DFT results

With DFT (PBE), we obtain for orthorhombic Na₃CO₂I₃ [Cmcm, no. 63] a total magnetic moment per atom of 0.0 μB per atom.
Calculations on orthorhombic VFeH [Pmma, no. 51] with DFT (r2SCAN) yield a total magnetic moment per atom of 0.0 μB per atom.
With DFT (r2SCAN), we obtain for rhombohedral ScFe₆Ge₄ [R-3m, no. 166] a total magnetic moment per atom of 0.0 μB per atom.
Calculations on RbGd3O4F2 [P-3] with r²SCAN+rVV10 (remark: the magnetic order is undecided) yield a total magnetic moment per atom of 0.7 μB per atom.